Task: estimate the DFT-LDA result for Pd3Fe7 [No. 12] (nonmagnetic calculation) (remark: doubtful: it includes the strain energy of another functional's geometry).
Answer: energy relative to the ferromagnetically initialized state 88.12 meV per Fe atom

Task: estimate the DFT (r2SCAN) result for FePdB2 [No. 74] (ferromagnetic (100) planes stacked antiferromagnetically) (remark: doubtful: it includes the strain energy of another functional's geometry).
Answer: energy relative to the ferromagnetically initialized state 16.29 meV per Fe atom